{"compound": "MgHfO3", "space_group": "R-3", "system": "(10-11) surface, 17.5 Å film", "method": "DFT-HSE06", "surface formation energy [J m⁻²]": 1.54}
{"compound": "Nb6Mo", "space_group": "#12", "system": "(100)-oriented surface, 10.2 Å film", "method": "DFT-HSE06", "remark": "doubtful: it includes the strain energy of another functional's geometry", "surface formation energy [J m⁻²]": 2.50}
{"compound": "TiMo11", "space_group": "#65", "system": "(010)-oriented surface, 6.6 Å film", "method": "DFT-HSE06", "remark": "doubtful: it includes the strain energy of another functional's geometry", "surface formation energy [J m⁻²]": 3.38}
{"compound": "Mo2C", "space_group": "#58", "system": "(110)-oriented surface, 10.4 Å film", "method": "PET-MAD-S 1.6 (machine-learned potential)", "surface formation energy [J m⁻²]": 2.91}
{"compound": "ordered Ba1.5Sr1.5Mg", "space_group": "#71", "system": "(100)-oriented surface, 8.9 Å film", "method": "DFT-HSE06", "remark": "doubtful: it includes the strain energy of another functional's geometry", "surface formation energy [J m⁻²]": 0.36}
{"compound": "Sc3Ir2Co", "space_group": "#164", "system": "(10-10)-oriented surface, 3.9 Å film", "method": "DFT-HSE06", "remark": "doubtful: it includes the strain energy of another functional's geometry", "surface formation energy [J m⁻²]": 2.10}
{"compound": "TiCoNi2Al2", "space_group": "#65", "system": "(010)-oriented surface, 12.4 Å film", "method": "DFT-HSE06", "remark": "doubtful: it includes the strain energy of another functional's geometry", "surface formation energy [J m⁻²]": 1.44}
{"compound": "TiNi4", "space_group": "#87", "system": "(110)-oriented surface, 15.9 Å film", "method": "MACE-MPA-0 (machine-learned potential)", "surface formation energy [J m⁻²]": 2.41}